Task: estimate the r2SCAN result for the (10-10) surface of Hf3CN2 (P6322) (4.7 Å film).
Answer: N(E) within ~0.2 eV of EF 0.633 states/eV per atom

Q: What does r2SCAN give for Hf3W3C5 (Cm)?
A: The formation energy from the elements is -0.6 eV per atom.

Q: What does PBE give for Ga3Al2As3P2 (Cm)?
A: The formation energy from the elements is -0.5 eV per atom.

Q: What does rev-vdW-DF2 give for the (11-20) surface of CaTlScN2 (calcium thallium scandium nitride) (R3m) (film thickness 3.4 Å)?
A: The EA is 2.4 eV.